Simulation summary

## Ta₄Ru(100) slab in I4/m, 3.6 Å film
r2SCAN+D3(BJ) results
work function: 4.08 eV

## Co₂PtNiCu₄(112̄0) slab in P3m1, 5.1 Å film
r2SCAN+rVV10 results
work function: 4.64 eV